With rev-vdW-DF2, we obtain for one C atom filling a single Al vacancy 2.1 Å beneath the Al/Ru-terminated (110) facet of RuAl (C does not stay on-site when relaxed) (remark: this method missed its lab check on pure metals; metastable, as a structure with a displaced host atom lies lower) a substitutional defect formation energy (μ_C from gaseous CH4 minus 2 H2, μ_Al from bulk solid Al) of 4.45 eV and a solute segregation energy (zero at the corresponding site 4.2 Å deep, negative where this site is more stable) of -0.29 eV.

With rev-vdW-DF2, we obtain for Ge in place of one Ru atom 2.2 Å below the Ru/Si-terminated CsCl-type RuSi(110) surface (remark: this method missed its lab check on pure metals; metastable, as a structure with a displaced host atom lies lower) a Ge-for-Ru substitution energy vs. solid germanium and ruthenium of 3.09 eV and a solute segregation energy (zero at the corresponding site 4.2 Å deep, negative where this site is more stable) of -0.92 eV.

Calculations on substitutional Mg on the Ta site in amorphous Ru50Ta50 (average over sites) with r²SCAN (remark: not checked against measurements; a learned potential made the glass; only 2 sites gave a value) yield a substitution energy relative to bulk Mg and bulk Ta of 0.77 eV.

With RPBE on rescaled rev-vdW-DF2 geometries, we obtain for one Ti atom filling a monovacancy 4.7 Å beneath the Al(111) surface (remark: the same calculation in rev-vdW-DF2 missed its lab check on pure metals) a Ti-for-Al substitution energy vs. solid titanium and aluminum of -1.20 eV.

With r2SCAN+rVV10 on rescaled rev-vdW-DF2 geometries, we obtain for Ni/Si-terminated NiSi(010) with one Si atom in the outermost plane replaced by B (shortest axis b, longest axis c) (remark: the same calculation in rev-vdW-DF2 missed its lab check on pure metals; run without spin, though it may be magnetic) a reaction energy of B-for-Si substitution by BH3 gas, with 3/2 H2(g) and solid Si as by-products of -0.13 eV and a solute segregation energy (zero at the corresponding site 5.0 Å deep, negative where this site is more stable) of -0.33 eV.

With BEEF-vdW on rescaled rev-vdW-DF2 geometries, we obtain for one Si atom filling a single Ni vacancy 4.2 Å beneath the Al/Ni-terminated (110) facet of NiAl (remark: the same calculation in rev-vdW-DF2 missed its lab check on pure metals) an E_sub (Si from Si(s), Ni to FM Ni(s)) of 2.12 eV.

Calculations on one O atom filling a monovacancy 4.4 Å beneath the Ir(111) surface (O does not stay on-site when relaxed) with rev-vdW-DF2 (remark: this method missed its lab check on pure metals) yield a formation energy of substitutional O on the Ir site relative to H2O(g) − H2(g) and Ir(s) of 4.18 eV.

Calculations on one Ge atom filling a monovacancy 3.0 Å beneath the Mo(100) surface with r2SCAN+rVV10 on rescaled rev-vdW-DF2 geometries (remark: the same calculation in rev-vdW-DF2 missed its lab check on pure metals) yield a Ge-for-Mo substitution energy vs. solid germanium and molybdenum of -0.10 eV and a solute segregation energy (zero at the corresponding site 4.6 Å deep, negative where this site is more stable) of -0.47 eV.

Calculations on one O atom filling a monovacancy 4.6 Å beneath the Ru(10-10) surface (O does not stay on-site when relaxed) with RPBE on rescaled rev-vdW-DF2 geometries (remark: the same calculation in rev-vdW-DF2 missed its lab check on pure metals) yield a formation energy of substitutional O on the Ru site relative to H2O(g) − H2(g) and Ru(s) of 4.00 eV.

With r2SCAN+rVV10 on rescaled rev-vdW-DF2 geometries, we obtain for W in place of one Ir atom 0.8 Å below the Si-terminated IrSi(011) surface (axes b < a < c) (remark: the same calculation in rev-vdW-DF2 missed its lab check on pure metals) a W-for-Ir substitution energy vs. solid tungsten and iridium of 2.09 eV and a solute segregation energy (zero at the corresponding site 3.5 Å deep, negative where this site is more stable) of 0.28 eV.

With r2SCAN+rVV10 on rescaled rev-vdW-DF2 geometries, we obtain for substitutional Ga at the Nb site 3.3 Å below the Si-terminated NbSi2(10-12) surface (remark: the same calculation in rev-vdW-DF2 missed its lab check on pure metals) a reaction energy of Ga-for-Nb substitution by GaH3 gas, with 3/2 H2(g) and solid Nb as by-products of 2.13 eV and a solute segregation energy (zero at the corresponding site 4.1 Å deep, negative where this site is more stable) of -0.50 eV.

With RPBE on rescaled rev-vdW-DF2 geometries, we obtain for Cu-substituted hexagonal MoSi2(10-11) (one Mo site, 1.7 Å below the Si-terminated surface) (remark: the same calculation in rev-vdW-DF2 missed its lab check on pure metals) a Cu-for-Mo substitution energy vs. solid copper and molybdenum of 1.94 eV and a solute segregation energy (zero at the corresponding site 4.6 Å deep, negative where this site is more stable) of -0.77 eV.

With RPBE on rescaled rev-vdW-DF2 geometries, we obtain for C in place of one Rh atom 0.5 Å below the Si-terminated MnP-type RhSi(011) surface (axes b < a < c, C relaxes off the site) (remark: the same calculation in rev-vdW-DF2 missed its lab check on pure metals) a substitutional defect formation energy (μ_C from gaseous CH4 minus 2 H2, μ_Rh from bulk solid Rh) of 5.10 eV.

Calculations on Cu in place of one Si atom in the top plane of the Si-terminated NiSi2(111) surface with BEEF-vdW on rescaled rev-vdW-DF2 geometries (remark: the same calculation in rev-vdW-DF2 missed its lab check on pure metals) yield a Cu-for-Si substitution energy vs. solid copper and silicon of 0.42 eV and a solute segregation energy (zero at the corresponding site 4.6 Å deep, negative where this site is more stable) of 0.64 eV.

With RPBE on rescaled rev-vdW-DF2 geometries, we obtain for one Pt atom filling a monovacancy 1.5 Å beneath the W(100) surface (remark: the same calculation in rev-vdW-DF2 missed its lab check on pure metals) a Pt-for-W substitution energy vs. solid platinum and tungsten of 0.42 eV and a solute segregation energy (zero at the corresponding site 4.6 Å deep, negative where this site is more stable) of -0.36 eV.

Calculations on one hydrogen atom incorporated on the silicon sublattice in the outermost plane of the silicon-terminated (111) face of CoSi2 (H sits at the side of the vacancy, whose formation is included) with RPBE on rescaled rev-vdW-DF2 geometries (remark: the same calculation in rev-vdW-DF2 missed its lab check on pure metals; the thin clean slab is slightly more stable with its upper planes slid; metastable, as the impurity lies lower away from the site) yield a substitution energy (H taken from gaseous ½ H2, Si returned to solid Si) of 1.35 eV and a solute segregation energy (zero at the corresponding site 6.1 Å deep, negative where this site is more stable) of -0.75 eV.

With r2SCAN+rVV10 on rescaled rev-vdW-DF2 geometries, we obtain for substitutional Mg on one Si site 0.4 Å below the Si-terminated TaSi2(10-12) surface (remark: the same calculation in rev-vdW-DF2 missed its lab check on pure metals) a Mg-for-Si substitution energy vs. solid magnesium and silicon of 0.50 eV and a solute segregation energy (zero at the corresponding site 4.2 Å deep, negative where this site is more stable) of -1.10 eV.

With RPBE on rescaled rev-vdW-DF2 geometries, we obtain for a single Ge-for-Al substitution in the surface plane of Al3Sc(111) with mixed Al/Sc termination (remark: the same calculation in rev-vdW-DF2 missed its lab check on pure metals) a Ge-for-Al substitution energy vs. solid germanium and aluminum of -0.46 eV and a solute segregation energy (zero at the corresponding site 4.9 Å deep, negative where this site is more stable) of -0.54 eV.

With r²SCAN, we obtain for substitutional Ag on the Ti site in amorphous Ti35Al15N50 (average over sites) (remark: not checked against measurements; a learned potential made the glass) a substitution energy relative to bulk Ag and bulk Ti of 3.59 eV.

With r2SCAN+rVV10 on rescaled rev-vdW-DF2 geometries, we obtain for one F atom filling a single Al vacancy 2.1 Å beneath the Al/Co-terminated (110) facet of CoAl (F does not stay on-site when relaxed) (remark: the same calculation in rev-vdW-DF2 missed its lab check on pure metals; the slab may have a lower magnetic state; magnetic, but relaxed without spin) an E_f(F_Al) vs. HF(g) − 0.5 H2(g) and solid Al of 5.09 eV and a solute segregation energy (zero at the corresponding site 4.1 Å deep, negative where this site is more stable) of -0.63 eV.

With BEEF-vdW on rescaled rev-vdW-DF2 geometries, we obtain for Pd(111) with one top-layer Pd atom replaced by Ga (remark: the same calculation in rev-vdW-DF2 missed its lab check on pure metals) a reaction energy of Ga-for-Pd substitution by GaH3 gas, with 3/2 H2(g) and solid Pd as by-products of -3.51 eV and a solute segregation energy (zero at the corresponding site 4.5 Å deep, negative where this site is more stable) of -0.09 eV.

With r2SCAN+rVV10 on rescaled rev-vdW-DF2 geometries, we obtain for Sn_Si in WSi2(112) (tetragonal phase, Si termination, depth 0.5 Å) (remark: the same calculation in rev-vdW-DF2 missed its lab check on pure metals) a formation energy of substitutional Sn on the Si site (relative to bulk solid α-Sn and Si) of 0.23 eV and a solute segregation energy (zero at the corresponding site 4.4 Å deep, negative where this site is more stable) of -1.88 eV.

Calculations on Ge in place of one Si atom in the top plane of the Si/Ti-terminated C54-TiSi2(131) surface (shortest axis a, longest axis c) with RPBE on rescaled rev-vdW-DF2 geometries (remark: the same calculation in rev-vdW-DF2 missed its lab check on pure metals) yield a Ge-for-Si substitution energy vs. solid germanium and silicon of -0.13 eV and a solute segregation energy (zero at the corresponding site 4.6 Å deep, negative where this site is more stable) of -0.46 eV.

With r2SCAN+rVV10 on rescaled rev-vdW-DF2 geometries, we obtain for one antimony atom incorporated in delta-phase Ni2Si at the silicon lattice site 3.5 Å below the (100) surface terminated by nickel (shortest axis b, longest axis c) (remark: the same calculation in rev-vdW-DF2 missed its lab check on pure metals; the clean slab may be magnetic) a reaction energy of Sb-for-Si substitution by SbH3 gas, with 3/2 H2(g) and solid Si as by-products of 0.61 eV.